| Crystal | Space group | Method | G-modulus [GPa] | Modulus of elasticity in tension [GPa] |
|---|---|---|---|---|
| Hf2CuZnGe2 | P42/mmc | r²SCAN | 78 | 197 |
| Y2AlGeSi | #44 | r²SCAN | 59 | 145 |
| RbNb5O13 | Pbcm | r²SCAN | 45 | 119 |
| LiCu3SiSe4 | Pnma | r²SCAN | 26 | 69 |
| TiSn4Ge3O12 | #148 | r²SCAN | 25 | 61 |
| Cs2Mg19Te20 | #115 | r2SCAN+rVV10 | 13 | 35 |
| LiAlSi2As4 | I-4 | r²SCAN | 39 | 97 |
| defect chalcopyrite CdGa2Se4 | - | r2SCAN+rVV10 | 21 | 55 |
| La2IrSi3 | #70 | r2SCAN+rVV10 | 61 | 154 |
| BaRhSi | P213 | r²SCAN | 17 | 46 |
| Th2CdZnAs2N2 | #160 | r2SCAN+rVV10 | 47 | 121 |
| ZrSn2O6 | #162 | r²SCAN | 102 | 261 |
| 2H-BaNiO3 | - | r2SCAN+rVV10 | 33.3 | 90.3 |
| CuGa3Te5 | #198 | r2SCAN+rVV10 | 20 | 49 |
| TaTe4 | #124 | r2SCAN+rVV10 | 24 | 62 |
| Mg5Pt11Ge2 | #123 | r²SCAN | 69 | 183 |
| K2Hf(AsO4)2 | #147 | r²SCAN | 23 | 57 |
| Hf2Zr2MoC5 | C2/m | r²SCAN | 190 | 458 |
| LaAl3C3 | #186 | r²SCAN | 113 | 269 |
| Zr6Hg2C5 | R-3m | r²SCAN | 85 | 217 |
| CdGaBr3 | #62 | r2SCAN+rVV10 | 10 | 24 |
| In3GaO6 | #8 | r²SCAN | 41 | 111 |
| Ta3C2 | #186 | r²SCAN | 140 | 360 |
| Cu2CdSiSe2S2 | #5 | r2SCAN+rVV10 | 28 | 75 |
| Ti3Pt2C2 | #166 | r²SCAN | 93 | 246 |
| PdSn2 | Cmce | r²SCAN | 33 | 89 |
| CsGaTe2 | C2/c | r2SCAN+rVV10 | 6 | 17 |
| SiOS3 | P31 | r²SCAN | 3 | 7 |
| LiCd8Be6AlTe16 | #81 | r2SCAN+rVV10 | 21 | 55 |
| Cu17Au5Bi2 | I4/mmm | r²SCAN | 32 | 86 |
| RbAlTiO4 | P63 | r2SCAN+rVV10 | 26 | 67 |
| Ta28HgTe4Se4 | #139 | r2SCAN+rVV10 | 44 | 112 |